* Cd2Pb4SnTe7 (Cm), Ag_Pb center (site 2 of 4), 1 out of 12: DFT-LDA substitution energy 0.95 eV
* Pb2ZnSnSe2Te2 (P-1): DFT (PBEsol) volume 27.7 Å³/atom
* Sr2CaAu (Pnma), (001) surface, 10.7 Å film: r2SCAN meta-GGA computed band gap 0.00 eV
* Li2TlAsS4 (I-42m), (100) surface, 13.2 Å film: HSE06 hybrid DFT computed band gap 2.55 eV
* CrTe4V4 (I4/m): MACE-MPA-0 (machine-learned potential) highest zone-centre vibration of the computed cell 196.0 cm⁻¹
* Al3CoLa3Sn2 (P-62m), (10-10) surface, 6.4 Å thick film: HSE06 hybrid DFT computed band gap 0.00 eV
* Zn3NiO4 (Cmmm): r2SCAN meta-GGA (remark: not the ground state) elastic Debye temperature 529.5 K
* K3VO4 (potassium orthovanadate) (I-42m), (1 0 0) surface, 5.6 Å thick film: r2SCAN+rVV10 computed band gap 3.41 eV
* CuNiSiSr (P-6m2), neutral O_i center, supercell of 32 atoms: MS-PBEl density of states within about 0.4 eV of the Fermi level 0.430 states/eV per atom
* Al2CdS3Se (P1), neutral S_Se center, supercell of 35 atoms: HSE06 hybrid DFT computed widest gap near the Fermi level 3.595 eV, computed gap between filled and empty levels 3.595 eV
* Ge2Ni2Tb (I4/mmm): HSE03 net magnetic moment 1.23 μB/atom
* LaMg9Y2 (R-3m), Sr_La center, 1 out of 4: DFT (PBEsol) density of states within about 0.4 eV of the Fermi level 0.886 states/eV per atom
* BiTaTi2 (P4/mmm), (1 1 0) surface, 12.3 Å thick film: vdW-DF3-opt1 work function 4.34 eV
* ordered Hf0.5Zr0.5TaSe4 (Cm), W_Ta center (site 2 of 2), 1 out of 4: r2SCAN-L density of states within about 0.4 eV of the Fermi level 0.366 states/eV per atom
* AuCo2Te4 (I4_1/amd): optB88-vdW density of states within about 0.4 eV of the Fermi level 0.434 states/eV per atom
* AgS2 (Fmmm), Cd_Ag center, 1 out of 10: r2SCAN+D3(BJ) lattice constant a 3.709 Å, lattice constant b 10.51 Å, lattice constant c 12.76 Å, mean distance from the doped site to its 4 nearest neighbours 2.625 Å, change in volume per atom 0.555 %
* Au4Ni3 (I4/mmm), Ga_Au center (13-fold site), 1 out of 20: DFT (PBEsol) density of states within about 0.4 eV of the Fermi level 1.133 states/eV per atom, net spin moment of the cell 3.792 μB, largest spin moment on one atom 0.441 μB
* In2AlP3 (Cm), (010) surface, 12.2 Å film: r2SCAN meta-GGA ionization energy 5.61 eV
* EuPdGe3 (I4mm): DFT (PBEsol) volume 19.5 Å³/atom
* AlGa3Ni3Pd (R3), neutral Ni_Al center, supercell of 32 atoms: r2SCAN+rVV10 density of states within about 0.4 eV of the Fermi level 0.472 states/eV per atom
* Na4Se3S (P3m1): SevenNet-0 (machine-learned potential) formation energy -0.83 eV/atom
* S2Se2VW (P1), As_S center (site 4 of 4), 1 out of 8: v2-sregTM (remark: doubtful: the cell may not be fully relaxed) density of states within about 0.4 eV of the Fermi level 0.581 states/eV per atom
* O5RuSr3 (Immm): SevenNet-0 (machine-learned potential) volume 15.0 Å³/atom
* BaMnN3, (100) film, about 8 Å thick (on the ordered crystal's own axes), with Re for the outermost Mn: HISS density of states within about 0.2 eV of the Fermi level 0.308 states/eV per atom